Crystal & System & Theory & Remark & Migration barrier in the easiest direction minus the bulk's [eV] & Migration barrier in the easiest direction minus the bulk's, plus the segregation energy [eV] \\
\hline
diffusion of the interstitial O along the coincidence interface of Pnma NiSi(010) with two sheets of graphene & 4:21 surface unit cell match, twist angle 12.6°, graphene strain 2.4% and 1% & rev-vdW-DF2 & the same calculation in r2SCAN missed its lab check; an idealized interface; some host atoms leave their sites in the lowest form & 1.28 & -2.00 \\